Calculated properties

* Dy2O3 (space group Ia-3), (111) surface, ending in 3 O over 3 O and 3 O, from the bulk band edges: r2SCAN (remark: 4f levels left out) E_vac − E_VBM 6.23 eV
* (112) tetragonal Cu4HfTe4 surface (space group I-42m, no. 121), Cu-terminated, with 2 Cu, Cu and 3 Te beneath, from the bulk band edges: r2SCAN+rVV10 E_vac − E_VBM 5.01 eV
* tetragonal Cu2AlBS4 (space group I-4, no. 82), Al-site Mg (MgAl), at the allowed chemical potentials that minimize its formation energy: r2SCAN with HSE06 band edges defect formation energy at mid-gap -0.08 eV
* (0001) rhombohedral indium fluoride surface (space group R-3c, no. 167), terminated by a half layer of F, with In beneath, from the bulk band edges: HSE06 conduction band minimum below the vacuum level 6.40 eV
* scheelite-type strontium molybdate (space group I41/a, no. 88), O-site C (CO): HSE06 (remark: further charges may be stable) E(4+/3+) - E_VBM 2.12 eV, E_CBM - E(4+/3+) 3.13 eV, E(3+/2+) - E_VBM 2.35 eV, E_CBM - E(3+/2+) 2.89 eV, E(2+/0) - E_VBM 3.22 eV, E_CBM - E(2+/0) 2.02 eV
* monoclinic Al4TiO8 (space group C2/m, no. 12), Al-site Si (SiAl), most favourable growth environment for this defect, position 4i, (x, y, z) = (0.46, 0, 0.29): r2SCAN with HSE06 band edges (remark: further charges may be stable; Its formation energy is below zero at every Fermi level, so either the crystal takes up this defect in bulk, or a competing phase that would limit it isn't listed) defect formation energy at mid-gap -1.27 eV
* tetragonal MgAs2 (space group I4122, no. 98), As-site O (OAs), at the allowed chemical potentials that minimize its formation energy: r2SCAN with HSE06 band edges formation energy at the VBM for charge state +1 3.27 eV, formation energy at the VBM for charge state 0 3.71 eV, formation energy at the VBM for charge state -1 4.42 eV
* monoclinic InAlTe3 (space group Cc, no. 9), native Te interstitial (Te(i)), at the allowed chemical potentials that minimize its formation energy: r2SCAN+rVV10 with HSE06 band edges defect formation energy at mid-gap 1.26 eV
* (101) tetragonal TaNi2 surface (space group I4/mmm, no. 139), Ni-terminated, with Ta beneath: r2SCAN E_surf 3.12 J/m²
* (010) monazite-type yttrium phosphate surface, terminated by a half layer of O, with O beneath: r2SCAN calculated surface gap 6.17 eV
* (100) triclinic Ca2MgAl2Si3O12 surface (space group P-1, no. 2), terminated by 2 O, with MgAlO2 beneath, from the bulk band edges: HSE06 E_vac − E_VBM 8.58 eV
* double perovskite Ca2CrSbO6: r2SCAN+U mean atomic volume 11.5 A^3/atom
* Cu2MgSiS4 (space group I-42m), Al on Mg's site: DD-RSH-CAM (remark: further charges may be stable) E(+/0) - E_VBM 2.92 eV, E_CBM - E(+/0) 0.82 eV, E(0/-) - E_VBM 3.44 eV, E_CBM - E(0/-) 0.31 eV
* alpha-quartz GeO2 (space group P3121), F on O's site next to a vacancy of Ge: r2SCAN (remark: F_O–v_Ge(+1) can rearrange into a lower defect; F_O–v_Ge can rearrange into a lower defect; v_Ge can rearrange into a lower defect) binding energy ((F(O)–Vac(Ge))⁺ from F(O)⁺ + Vac(Ge)⁰, > 0 is attractive) 2.42 eV
* (001) tetragonal strontium gallium tantalate surface (space group I4/m, no. 87), Sr2O2-terminated, with GaTaO4 beneath, from the bulk band edges: r2SCAN conduction band minimum below the vacuum level -0.33 eV
* tetragonal In2TeSe4 (space group I4/m, no. 87), native Se interstitial (Se(i)), at the allowed chemical potentials that minimize its formation energy: r2SCAN+rVV10 with HSE06 band edges formation energy at the VBM for charge state +2 0.02 eV, formation energy at the VBM for charge state +1 0.60 eV, formation energy at the VBM for charge state 0 1.18 eV, formation energy at the VBM for charge state -2 4.63 eV
* beta-indium(III) sulfide, neutral In vacancy defect (VIn), 8e site (0, 0.25, 0.2), under In-rich conditions: r2SCAN unrelaxed E_form 5.92 eV, Δμ_tot 1 μB
* galena (PbS) (space group Fm-3m), interstitial Ta: DD-RSH-CAM (remark: further charges may be stable) E(5+/4+) - E_VBM 0.54 eV, E_CBM - E(5+/4+) 0.03 eV, E(4+/3+) - E_VBM 0.55 eV, E_CBM - E(4+/3+) 0.02 eV, E(3+/2+) - E_VBM 0.57 eV, E_CBM - E(3+/2+) 0.00 eV
* trigonal SrAs2O6 (space group P-31m, no. 162), O-site N (NO): r2SCAN with HSE06 band edges spectral width of the emission at T = 300 K (h⁺ capture, initial q = -1) 0.72 eV
* gallium arsenide, C–vacancy complex (CAs–VAs): HSE06 E(2+/0) - E_VBM 0.28 eV, E_CBM - E(2+/0) 1.07 eV, E(0/2-) - E_VBM 1.12 eV, E_CBM - E(0/2-) 0.23 eV
* Ba3P2Se8 (space group P21/c), Ba vacancy, site 4e at 0.42 0.52 0.33: HSE06 E(0/2-) - E_VBM 0.63 eV, E_CBM - E(0/2-) 1.41 eV
* (100) orthorhombic GdLuO3 surface (space group Pnma, no. 62), terminated by 2 O, with GdO beneath: r2SCAN E_surf 1.31 J/m²
* elpasolite Cs2NaErCl6, Cl-site O (OCl): r2SCAN+rVV10 with HSE06 band edges full width at half maximum of the emission band at 300 K for electron capture at charge 0 0.69 eV
* tetragonal AgAu9In2 (space group P4/mmm, no. 123), neutral Ag vacancy defect (VAg), Ag-rich limit: r2SCAN unrelaxed E_form 0.78 eV, Δμ_tot 0.0 μB